Simulation summary

With r2SCAN+rVV10, we obtain for a top Ga atom (originally bonded to 3 N and 3 F) carrying 2 Cl (the surface has 2 F fewer) on GaN(0001), with three F for every four top Ga atoms (1.40 nm² cell) (remark: the polar slab has an unscreened field) a Bader charge on Ga of 1.79 e, a Σq_Bader over the ligands of -1.16 e, a distance the Ga atom is displaced outwards of -0.09 angstrom, a length of the shortest bond between Ga and a surface atom of 1.94 angstrom and a number of bonds anchoring the gallium atom to the surface that remain of 4. With r2SCAN+rVV10, we obtain for the added Ga atom (originally bonded to 6 F) carrying 2 CH3 (the surface has 2 F fewer) on GaF<sub>3</sub>(01-12) carrying one additional GaF<sub>3</sub> formula unit (in-plane supercell area: 2.01 nm2) (remark: a state may be metastable) a Bader charge on Ga of 1.52 e, a Σq_Bader over the ligands of -0.66 e, a distance the Ga atom is displaced outwards of 0.98 angstrom, a length of the shortest bond between Ga and a surface atom of 1.97 angstrom and a number of bonds anchoring the gallium atom to the surface that remain of 2. Calculations on Ga<sub>Ba</sub> in rhombohedral barium titanate with r²SCAN yield a QTAIM charge of the Ga atom with the defect in the +1 charge state of 1.88 e and a QTAIM charge of the Ga atom with the defect in the -1 charge state of 0.78 e. With r2SCAN+rVV10, we obtain for a top Ga atom (originally bonded to 3 F and 2 O) carrying 2 N2H4 on fluorinated β-Ga<sub>2</sub>O<sub>3</sub>(010) with 11.6 F/nm² (in-plane supercell area: 1.37 nm2) (remark: a state may be metastable; the surface is metastable, as it has a lower form) a Bader charge on Ga of 2.01 e, a Σq_Bader over the ligands of 0.41 e, a distance the Ga atom is displaced outwards of 0.20 angstrom, a length of the shortest bond between Ga and a surface atom of 1.82 angstrom and a number of bonds anchoring the gallium atom to the surface that remain of 4.